First-principles data

SevenNet-0 (machine-learned potential) gives Sr2CaRuS6 (I4/m, #87) an elastic modulus C44 of 16.92 GPa, a Poisson's ratio (Hill) of 0.381, a polycrystalline longitudinal sound velocity of 4.685 km/s, an aggregate shear-wave velocity V_S of 2.055 km/s and a Debye temperature (elastic) of 244.2 K.
PET-OMat-S (machine-learned potential) gives Sr2Ca2Sb2S (I4/mmm) an elastic modulus C44 of 17.46 GPa, a Poisson's ratio (Hill) of 0.228, a polycrystalline longitudinal sound velocity of 4.284 km/s, an aggregate shear-wave velocity V_S of 2.542 km/s and a Debye temperature (elastic) of 260.5 K.
vdW-DF2 gives BeZnB (F-43m, #216) an elastic modulus C44 of 62.86 GPa, a ħω_p (directional average) of 8.166 eV, a ρ × λ (directional average) of 7.223 10⁻¹⁶ Ω m², a Poisson's ratio (Hill) of 0.254, a polycrystalline longitudinal sound velocity of 6.865 km/s and an aggregate shear-wave velocity V_S of 3.940 km/s.
PET-MAD-S 1.6 (machine-learned potential) gives Cs2AsF5 (I4mm) an elastic modulus C44 of 7.72 GPa, a Poisson's ratio (Hill) of 0.315, a polycrystalline longitudinal sound velocity of 2.626 km/s, an aggregate shear-wave velocity V_S of 1.364 km/s and a Debye temperature (elastic) of 161.6 K.
SevenNet-0 (machine-learned potential) gives Ta3Nb2N5 (P-6m2, #187) an elastic modulus C44 of 144.0 GPa, a Poisson's ratio (Hill) of 0.301, a polycrystalline longitudinal sound velocity of 6.669 km/s, an aggregate shear-wave velocity V_S of 3.557 km/s and a Debye temperature (elastic) of 531.8 K.
PET-MAD-S 1.6 (machine-learned potential) gives Cd5HgTe6 (P3m1) an elastic modulus C44 of 11.11 GPa, a Poisson's ratio (Hill) of 0.342, a polycrystalline longitudinal sound velocity of 3.065 km/s, an aggregate shear-wave velocity V_S of 1.502 km/s and a Debye temperature (elastic) of 153.1 K.
GGA-PBEsol gives SrAl4 (I4/mmm) an elastic modulus C44 of 18.27 GPa, a Poisson's ratio (Hill) of 0.321, a polycrystalline longitudinal sound velocity of 5.457 km/s, an aggregate shear-wave velocity V_S of 2.803 km/s and a Debye temperature (elastic) of 334.7 K.
PET-OMat-S (machine-learned potential) predicts that AuGeBi (P3m1, #156) (remark: doubtful: it relaxed to a cell whose proportions differ from the given one's by over 8%) has an elastic modulus C44 of 6.36 GPa, a Poisson's ratio (Hill) of 0.426, a polycrystalline longitudinal sound velocity of 2.249 km/s, an aggregate shear-wave velocity V_S of 0.809 km/s and a Debye temperature (elastic) of 94.40 K.
SevenNet-0 (machine-learned potential) predicts that HfCo3Al2 (P4/mmm) has an elastic modulus C44 of 72.32 GPa, a Poisson's ratio (Hill) of 0.366, a polycrystalline longitudinal sound velocity of 5.299 km/s, an aggregate shear-wave velocity V_S of 2.434 km/s and a Debye temperature (elastic) of 347.3 K.
PET-OMAD-S (machine-learned potential) predicts that Ta2Nb2VN5 (P3m1, #156) has an elastic modulus C44 of 192.3 GPa, a Poisson's ratio (Hill) of 0.230, a polycrystalline longitudinal sound velocity of 7.328 km/s, an aggregate shear-wave velocity V_S of 4.338 km/s and a Debye temperature (elastic) of 658.7 K.
GGA-PBEsol gives stannite Ag2CdSnSe4 an elastic modulus C44 of 19.40 GPa, a Poisson's ratio (Hill) of 0.384, a polycrystalline longitudinal sound velocity of 3.509 km/s, an aggregate shear-wave velocity V_S of 1.526 km/s and a Debye temperature (elastic) of 170.5 K.
SevenNet-l3i5 (machine-learned potential) predicts that Ni2CuIn4 (I4/mmm, #139) has an elastic modulus C44 of 20.64 GPa, a Poisson's ratio (Hill) of 0.400, a polycrystalline longitudinal sound velocity of 3.669 km/s, an aggregate shear-wave velocity V_S of 1.497 km/s and a Debye temperature (elastic) of 192.4 K.